Simulation summary

[PBEsol] PtMn (space group P4/mmm), vanadium dopant on a Mn site, substituted fraction x = 1/16: lattice constant a = 2.736 Å, lattice constant c = 3.703 Å, mean distance from the doped site to its 12 nearest neighbours = 2.688 Å, change in volume per atom = -0.216 %
[HSE06@PBE] chalcopyrite CdSnP2 (space group I-42d), (110) surface, 8.3 Å film: ionization potential = 5.65 eV